{"formula": "yttrium aluminum garnet (Al5Y3O12)", "case": "Ga_Y defect", "xc": "r²SCAN with HSE06 band edges", "remark": "a further charge may be stable", "highest stable charge [e]": 1, "lowest stable charge [e]": -2}